Computed values

Compound & Space group & Theory & Volume [Å³/atom] \\
\hline
Zr2TiN3 & Immm & r2SCAN meta-GGA & 11 \\